Simulation summary

Within rev-vdW-DF2, *CHC → *C2 + *H on Ru(0001) predosed with fluorine to 11.8 atoms nm⁻² (periodic surface cell of 1.02 square nanometres) (remark: this method missed its lab check on clean surfaces' barriers; the layer rearranges into a higher form than its reference, and a lower one may exist) is found to have a reverse barrier height, Eb,rev, from products at infinite separation on the surface of 0.60 eV. heterolytic Cl⁻ loss from the isolated SbCl₃(pyridine) complex under electron impact, yielding SbCl₂(pyridine)⁺ with the electron scattered (py: pyridine) was studied in ωB97M-V//ωB97X-D3(BJ) (remark: not checked against measurements), where its thermochemical reaction threshold ΔE(0 K) equals 5.82 eV. Within RPBE on r2SCAN geometries, amorphous Ir₄₅Ta₅₅ with one added Au atom (initially placed in the largest voids and relaxed, averaged over sites) (remark: not checked against measurements; a learned potential made the glass) is found to have a solution energy relative to bulk Au of 0.68 eV and a dissolution energy at the saddle point of the lowest-barrier hop, relative to bulk Au of 2.32 eV. Within r2SCAN+rVV10, SiO₂/Si(110) interface with a nearby oxygen vacancy (2.6 Å into the amorphous SiO2 from interface 1, total charge 0, reaction: Si-Si + H2 → Si-H + H-Si) (remark: one path at one site in one model; may include a change elsewhere in the stack; not checked against measurements) is found to have an IS energy referenced to the separated reactants, neutral site and gas-phase H₂ of -0.07 eV, an ETS − E(site⁰) − E(H₂, gas) of 2.10 eV and an EFS relative to neutral site + H₂(g) of -0.82 eV. Within rev-vdW-DF2, the reaction Hf(NH2)CpCl* → Hf(HCl)Cp(NH)* on Hf/N-terminated HfN(100) (remark: this method missed its lab check; the path's real top is probably higher; probably too high; only an estimate, as no saddle converged; the top lies below the separated reactants or products) is found to have an Ea from the adsorbed reactant of 2.86 eV. Within LAK on r2SCAN geometries, an O atom (bonded to 1 In, 1 Ga and 1 Zn; 2.90 Å from the defect) at an O vacancy holding one H (charge -1; as H on metal; the missing O was bonded to 1 In, 1 Ga and 2 Zn; nearest metals Zn at 1.9 Å, Zn at 2.0 Å, Ga at 2.0 Å, In at 2.2 Å and Zn at 2.8 Å) in a-InGaZnO (In:Ga:Zn = 1:3:6) (remark: such values missed their lab check; a learned potential made the glass; it may ionize in a larger cell; metals trap two of the electrons, and in HSE06 such forms are almost never as stable as charge +1) is found to have a nuclear quadrupole coupling constant C_Q of ¹⁷O of 4.76 MHz. Within DFT-PBEsol, Cr solute atom at a CSL interface of Cu(111) and Ru(0001) (one solute per 0.72 nm² of interface, lattice-matched at 13:12 surface cells with a 16.1° twist, mismatch strain of -2.7% and -2.7% taken up by Ru) (remark: the same calculation in r2SCAN missed its lab check; an idealized interface, with no sites tried inside the Ru; the conductor would break within itself first) is found to have a change in ideal work of separation per segregant atom, Rice-Wang thermodynamic model, segregant on the Cu fracture surface (negative if embrittling) of 0.52 eV. Within DFT (r2SCAN), NbAl₃ (niobium trialuminide) in I4/mmm, No. 139 (D0₂₂-type, [11̄0] shear on (110), only the resolved shear stress nonzero) is found to have a stiffness of the softest long-wavelength acoustic mode at a shear strain of 14% of 55.7 GPa and a stiffness of the softest long-wavelength acoustic mode at a shear strain of 17.5% of 35.2 GPa. Within HSE06 on r2SCAN+rVV10 geometries, an antiparallel-oriented AlSe-on-SnS₂ heterobilayer (GaSe-type AlSe), AbC-AccA (stacking written from the bottom layer up, anion sites capitalized, lattice mismatch fully accommodated by strain) (remark: not checked against measurements) is found to have a computed VBM–CBM gap of 1.40 eV. Within ωB97M-V//ωB97X-D3(BJ), the gas-phase dissociative electron attachment e⁻ + Co(EtCp)F → Co(EtCp)⁻ + F (remark: not checked against measurements) is found to have a thermochemical reaction threshold ΔE(0 K) of 4.75 eV. A Zn atom (bonded to 4 O; 3.66 Å from the defect) at interstitial H (charge -1; as H on metal; nearest metals Zn at 1.6 Å, Ga at 1.7 Å, Ga at 3.5 Å, In at 3.5 Å and In at 3.6 Å) in amorphous In-Ga-Zn oxide (In:Ga:Zn = 1:1:2) was studied in LAK on r2SCAN geometries (remark: such values missed their lab check; a learned potential made the glass; usually not the lowest form at this charge), where its electric quadrupole interaction constant C_Q(⁶⁷Zn) equals 37.7 MHz. A Br atom (bonded to Br, and to Hf of the surface) of intact adsorbed Br2 on hydroxylated monoclinic HfO2(-111), with 2.3 terminal OH and 2.3 bridging OH per nm² (coverage 0.76 per nm²) was studied in r2SCAN on r2SCAN+rVV10 geometries, where its ground-state Bader charge of Br equals 0.06 e. Within r2SCAN on r2SCAN+rVV10 geometries, a C atom (bonded to H, 2 C and Pt, and to Mo of the surface) of intact adsorbed Pt(MeCp)Me3 on clean Mo(110) surface (0.89 nm⁻² coverage) (remark: partly dissociated, with a bond stretched by over 18%) is found to have a ground-state Bader charge of C of -0.27 e, a Bader charge of C with the core hole (hole charge included) of -1.10 e and a gain in QTAIM electron population of the adsorbate due to the core hole (exaggerates the charge transfer) of 0.84. the reaction SiH2Cl2* → SiHCl2* + H* on Si-terminated NiSi2(111) precovered with 5.2 CH2CHCH2 per nm² (1.15 nm² cell) was studied in rev-vdW-DF2 (remark: this method missed its lab check on clean surfaces' barriers; the surface itself rearranges; the layer has a lower arrangement that the search missed; the barrier may be too high, as the path starts above the reactants' lowest state; the layer rearranges into a higher form than its reference, and a lower one may exist; the search may have missed a lower arrangement of the layer), where its Ea from the adsorbed reactant equals 1.77 eV and its reverse barrier height, Eb,rev, from products at infinite separation on the surface equals 1.82 eV. Within DFT (r2SCAN), an O atom (bonded to 1 In, 1 Ga and 2 Zn at 1.97 to 2.30 Å) in amorphous In-Ga-Zn oxide (In:Ga:Zn = 1:4:1) (defect-free, quenched sample 6) (remark: such values missed their lab check; a learned potential made the glass) is found to have a nuclear quadrupole coupling constant C_Q of ¹⁷O of -2.00 MHz and an EFG asymmetry parameter η of 0.73. Within r2SCAN on HSE06 geometries, Ni on Zr's site in monoclinic ZrO2 in P21/c (charge +1, spin 1/2, about C1 symmetry, nucleus: Zr with 7 O at 2.04 to 2.26 Å, 4.23 Å from the atom with the most spin) (remark: hardly checked against measurements for such a metal; a lower, rearranged state exists; the isotropic part lacks core polarization; in a test radical the isotropic part was over 25% off the all-electron value) is found to have a ⁹¹Zr dipolar hyperfine term T (A∥ = a_iso + 2T) of -0.27 MHz. Within HISS, W on Hf's site next to interstitial H in HfZrO4 in Pc (net spin 1 μB at charge -2 and 0 μB at charge -3, in a metastable form at charge -2) (remark: the host also self-traps holes; such values missed their lab check) is found to have a photoluminescence linewidth at 0 K for recombination of a valence-band hole with the defect in charge state -3 of 0.49 eV. Within optB88-vdW//rev-vdW-DF2, HfBr₂* + H* → HfBr* + HBr* on the Si-terminated HfSi(210) surface (b < c < a) (remark: the same calculation in rev-vdW-DF2 missed its lab check; the saddle is mainly another motion than the bond's breaking) is found to have a ΔE‡ from the separately adsorbed reactants of 2.72 eV. the gas-phase dissociative electron attachment e⁻ + GeH(NMe2)2 → GeH(NMe2)⁻ + NMe2 was studied in CCSD(T)//ωB97X-D3(BJ) (remark: not checked against measurements), where its thermochemical reaction threshold ΔE(0 K) equals 1.05 eV. Within r2SCAN-D4/SMD//B3LYP-D4, the aqueous cleavage of the Si-O bond of Si(CH3)2-O in the ring Si(CH3)2O(SiH2O) (a cluster model of a low-k organosilicate) by HF with H3O⁺ (3 more waters included explicitly, 1 mol dm⁻³ etchant with its components already associated, proceeds associatively) (remark: this method missed its lab check) is found to have a ΔG‡(25 °C, largest rise from reactants or any earlier minimum) of 37.9 kJ/mol and a common logarithm of the transition-state theory (TST) rate per bond per second with 1 molar pre-associated etchant at 25 °C of 6.2. As_Ge–Sb_Ge in diamond-cubic germanium in Fd3̄m, No. 227 (most favourable atomic arrangement for each defect charge) was studied in DFT (r2SCAN) (remark: the pair may not be bound), where its (+2/0) thermodynamic transition level above the valence band edge equals 0.26 eV, its pressure dependence of the (+2/0) level above EV, d(ET − EV)/dP equals -8 meV/GPa and its pressure dependence of the (+2/0) level depth below EC, d(EC − ET)/dP equals 55 meV/GPa. the reaction Al(CH3CH(CH2)CH3)3* → Al(CH3CH(CH2)CH3)2* + CH3CH(CH2)CH3* on Al-terminated θ-CuAl2(001) precovered with 1.1 iPr-amd per nm² (1.83 nm² cell, iPr-amd: N,N'-diisopropylacetamidinate) was studied in RPBE//rev-vdW-DF2 (remark: an adsorbed state may be short-lived; the layer rearranges into a higher form than its reference, and a lower one may exist; the barrier may be far too high, as the top wasn't joined to the reactant; no saddle, as the path falls straight to the products; the reactant is unbound in this method, so this means little), where its E_max(proposed path) − E(adsorbed reactant) equals 1.39 eV. Within LC-ωPBE-D3(BJ)/SMD//B3LYP-D4, the cleavage of the W–O bond by aqueous HF₂⁻ in the WO₂(OH)-OWO₂OH cluster model of WO₃ (3 addl. explicit H2O, 1 M etchant, alt. path (not lowest found), ligand association at the metal first) (remark: this method missed its lab check; the metal has fewer neighbors than in many solids, so may react far more easily than its film; the metal may hold too few waters; ωB97M-V's barriers on metals are below measured ones; forms with a further bridge, which can be much lower, were left out) is found to have a ΔG‡(25 °C, largest rise from reactants or any earlier minimum) of 54.0 kJ/mol. the vapor-phase conversion of HfH₂Cl₂ and AlH₃ into HfH₃Cl and AlH₂Cl by exchange of ligands was studied in CCSD(T)//ωB97X-D3(BJ) (remark: not checked against measurements), where its molar reaction enthalpy ΔrH at T = 298 K equals 58.6 kJ/mol.